First-principles data

| Formula | Symmetry | Case | Method | Remark | Result |
|---|---|---|---|---|---|
| ZrTiC | R-3m, No. 166 | - | r²SCAN | - | ρ × λ parallel to the c axis 25.42 10⁻¹⁶ Ω m² |
| BaYAu2 | P4/mmm | - | r²SCAN | - | ρ × λ parallel to the c axis 13.67 10⁻¹⁶ Ω m² |
| Cu2Pt3La | P6/mmm, No. 191 | - | r²SCAN | - | ρ × λ parallel to the c axis 11.29 10⁻¹⁶ Ω m² |
| Y2CuNi | P4/mmm | - | r²SCAN | - | ρ × λ parallel to the c axis 9.515 10⁻¹⁶ Ω m² |
| Cu2NiMo | P4mm, No. 99 | - | r²SCAN | - | ρ × λ parallel to the c axis 15.20 10⁻¹⁶ Ω m² |
| IrBaGe3 | I4mm, No. 107 | - | PBEsol | - | ρ × λ parallel to the c axis 15.32 10⁻¹⁶ Ω m² |
| IrB4 | R-3m, No. 166 | constrained to the NiB4 lattice | r²SCAN | - | ρ × λ parallel to the c axis 9.374 10⁻¹⁶ Ω m² |
| Mo2GaC | R3m | - | r²SCAN | doubtful | ρ × λ parallel to the c axis 22.03 10⁻¹⁶ Ω m² |
| Zn4HfAg | P6/mmm, No. 191 | constrained to the MgHfZn4 lattice | r²SCAN | - | ρ × λ parallel to the c axis 9.194 10⁻¹⁶ Ω m² |
| NiZrP | P63/mmc, No. 194 | - | r²SCAN | - | ρ × λ parallel to the c axis 11.38 10⁻¹⁶ Ω m² |
| Ga2AgW | P4/mmm, No. 123 | - | r²SCAN | - | ρ × λ parallel to the c axis 13.11 10⁻¹⁶ Ω m² |
| Pt2ZrMgSr | I-4m2, No. 119 | - | r²SCAN | - | ρ × λ parallel to the c axis 20.47 10⁻¹⁶ Ω m² |
| AlGa2ZnBa | I-4m2, No. 119 | - | r²SCAN+rVV10 | - | ρ × λ parallel to the c axis 21.57 10⁻¹⁶ Ω m² |
| Ag4La | I4/mmm, No. 139 | - | PBEsol | - | ρ × λ parallel to the c axis 18.01 10⁻¹⁶ Ω m² |
| Ga4Mg | I4/m, No. 87 | - | r²SCAN | - | ρ × λ parallel to the c axis 7.203 10⁻¹⁶ Ω m² |
| SnCu2Au | I-4m2, No. 119 | - | r²SCAN | - | ρ × λ parallel to the c axis 11.20 10⁻¹⁶ Ω m² |
| Au2IrCd3 | P4/mmm, No. 123 | constrained to the Mg3IrAu2 lattice | r²SCAN | - | ρ × λ parallel to the c axis 15.29 10⁻¹⁶ Ω m² |
| RuMoW | P4/nmm, No. 129 | constrained to the NbMoRu lattice | r²SCAN | - | ρ × λ parallel to the c axis 34.60 10⁻¹⁶ Ω m² |
| Ni2MgSi2 | I4/mmm, No. 139 | - | r²SCAN | - | ρ × λ parallel to the c axis 10.84 10⁻¹⁶ Ω m² |
| ZnNb2 | I4/mmm, No. 139 | - | r²SCAN | - | ρ × λ parallel to the c axis 8.125 10⁻¹⁶ Ω m² |
| AlPt | P3m1, No. 156 | - | r²SCAN | - | ρ × λ parallel to the c axis 19.92 10⁻¹⁶ Ω m² |
| SrRh2Ge2 | I4/mmm | - | r²SCAN | - | ρ × λ parallel to the c axis 16.66 10⁻¹⁶ Ω m² |
| Al2AuNb | P4/mmm, No. 123 | constrained to the NbRhAl2 lattice | r²SCAN | - | ρ × λ parallel to the c axis 16.28 10⁻¹⁶ Ω m² |
| Ni2PdPtSi2 | P4mm, No. 99 | ε = +1.6% along [001], all other strain components zero | r²SCAN | - | ρ × λ parallel to the c axis 33.33 10⁻¹⁶ Ω m²; E_strained − E_unstrained 3.781 meV/atom; tension-positive uniaxial stress 5.786 GPa |
| GaPd5 | P-62m, No. 189 | - | PBEsol | - | ρ × λ parallel to the c axis 14.58 10⁻¹⁶ Ω m²; polycrystalline Poisson's ratio ν (Hill average) 0.393; aggregate compressional wave velocity VP 4.691 km/s; polycrystalline transverse sound velocity 1.966 km/s; ΘD (elastic) 271.9 K |
| PtPdCaGe2 | I-4m2, No. 119 | - | r²SCAN | - | ρ × λ parallel to the c axis 13.02 10⁻¹⁶ Ω m² |
| Ag2Cu3 | R-3m | - | r²SCAN | - | ρ × λ parallel to the c axis 13.07 10⁻¹⁶ Ω m² |
| Ca2Pd3Ag | R-3m | - | r²SCAN | - | ρ × λ parallel to the c axis 15.13 10⁻¹⁶ Ω m² |
| Hf4CN | I-4m2 | - | r²SCAN | - | ρ × λ parallel to the c axis 16.66 10⁻¹⁶ Ω m² |
| NiMg5 | P4/mmm, No. 123 | - | PBEsol | - | ρ × λ parallel to the c axis 10.98 10⁻¹⁶ Ω m² |
| GaAg3Ca | I4mm, No. 107 | constrained to the SrAg3Ga lattice | r²SCAN | - | ρ × λ parallel to the c axis 25.07 10⁻¹⁶ Ω m² |
| SnBa4P | P4/mmm, No. 123 | - | r²SCAN | - | ρ × λ parallel to the c axis 42.01 10⁻¹⁶ Ω m² |